| compound | space group | case | functional | remark | activation energy for oxygen migration by the vacancy mechanism along the most favourable path, calculated with HSE06 [eV] |
|---|---|---|---|---|---|
| rhombohedral PaLaO4 | R-3m | ion: O, by: vacancy, directions: 1 | a search for hops corrected in HSE06 (with a learned potential, which alone relaxed some or all structures) | - | 0.14 |
| YScTiO5 | Pnma | ion: O, by: vacancy, directions: 1 | HSE06 (on a learned potential's structures, which DFT didn't relax again where its forces were small, with any size correction from that potential's own relaxations, and in HSE06's lattice) | here with no correction for the supercell's size | 0.35 |
| cubic W2La3Li3O12 | Ia-3d | ion: O, by: vacancy, directions: 1 | HSE06 (on a learned potential's structures, which DFT didn't relax again where its forces were small, with any size correction from that potential's own relaxations, and in HSE06's lattice) | here with no correction for the supercell's size | 1.16 |
| rhombohedral Ti4LuGd3O14 | R-3m | ion: O, by: vacancy, directions: 1 | a search for hops corrected in HSE06 (with a learned potential, which alone relaxed some or all structures) | here with no correction for the supercell's size | 0.21 |
| inverse spinel Ga2CuO4 | Imma | - | HSE06 (on a learned potential's structures, which DFT didn't relax again where its forces were small, with any size correction from that potential's own relaxations, and in HSE06's lattice) | here with no correction for the supercell's size | 0.75 |
| rhombohedral CaHfB2O6 | R-3 | ion: O, by: vacancy, directions: 1 | HSE06 (on a learned potential's structures, which DFT didn't relax again where its forces were small, with any size correction from that potential's own relaxations, and in HSE06's lattice) | here with no correction for the supercell's size | 0.49 |
| norbergite-type Al3BO6 | - | ion: O, by: vacancy, directions: 1 | a search for hops corrected in HSE06 (with a learned potential, which alone relaxed some or all structures) | here with no correction for the supercell's size | 1.92 |
| rhombohedral CdMgO2 | R-3m | - | HSE06 (on a learned potential's structures, which DFT didn't relax again where its forces were small, with any size correction from that potential's own relaxations, and in HSE06's lattice) | here with no correction for the supercell's size | 1.35 |